Calculated properties

Q: What does PET-MAD-S 1.6 (machine-learned potential) give for AlB2N2As [P3m1]?
A: The second-order elastic constant C44 is 122.0 GPa, the Hill-averaged Poisson ratio is 0.259, the Vickers hardness (empirical model) is 16.10 GPa, the longitudinal sound velocity vl (polycrystalline) is 8.820 km/s, the transverse wave speed cT in a polycrystalline solid is 5.029 km/s and the Debye characteristic temperature from elastic data is 773.7 K.

Task: estimate the SevenNet-l3i5 (machine-learned potential) result for Zn2PtMn [I4/mmm] (pressurized to 3 GPa).
Answer: second-order elastic constant C44 72.61 GPa, Hill-averaged Poisson ratio 0.368, longitudinal sound velocity vl (polycrystalline) 4.205 km/s, transverse wave speed cT in a polycrystalline solid 1.920 km/s and Debye characteristic temperature from elastic data 268.0 K

Task: estimate the PET-OMat-S (machine-learned potential) result for NiAg2 [P-3m1].
Answer: second-order elastic constant C44 30.24 GPa, Hill-averaged Poisson ratio 0.354, longitudinal sound velocity vl (polycrystalline) 4.043 km/s, transverse wave speed cT in a polycrystalline solid 1.923 km/s and Debye characteristic temperature from elastic data 259.0 K

Task: estimate the PET-OMat-S (machine-learned potential) result for cobalt(III) selenide (Co2Se3) [R-3].
Answer: second-order elastic constant C44 41.28 GPa, Hill-averaged Poisson ratio 0.256, longitudinal sound velocity vl (polycrystalline) 4.207 km/s, transverse wave speed cT in a polycrystalline solid 2.409 km/s and Debye characteristic temperature from elastic data 310.2 K

Q: What does PET-MAD-S 1.6 (machine-learned potential) give for Al2In3As5 [R-3m]?
A: The second-order elastic constant C44 is 37.98 GPa, the Hill-averaged Poisson ratio is 0.294, the longitudinal sound velocity vl (polycrystalline) is 4.373 km/s, the transverse wave speed cT in a polycrystalline solid is 2.361 km/s and the Debye characteristic temperature from elastic data is 284.3 K.

Q: What does MACE-MPA-0 (machine-learned potential) give for Co3Mn2Si [P-3m1]?
A: The second-order elastic constant C44 is 93.09 GPa, the Hill-averaged Poisson ratio is 0.258, the longitudinal sound velocity vl (polycrystalline) is 6.507 km/s, the transverse wave speed cT in a polycrystalline solid is 3.714 km/s and the Debye characteristic temperature from elastic data is 547.5 K.

Task: estimate the SevenNet-l3i5 (machine-learned potential) result for YLi3As2 [P-3m1].
Answer: second-order elastic constant C44 37.86 GPa, Hill-averaged Poisson ratio 0.236, longitudinal sound velocity vl (polycrystalline) 5.039 km/s, transverse wave speed cT in a polycrystalline solid 2.962 km/s and Debye characteristic temperature from elastic data 375.3 K

Q: What does PET-OMat-S (machine-learned potential) give for Al3Cu2Y [P6/mmm]?
A: The second-order elastic constant C44 is 74.27 GPa, the Hill-averaged Poisson ratio is 0.223, the longitudinal sound velocity vl (polycrystalline) is 6.050 km/s, the transverse wave speed cT in a polycrystalline solid is 3.610 km/s and the Debye characteristic temperature from elastic data is 464.8 K.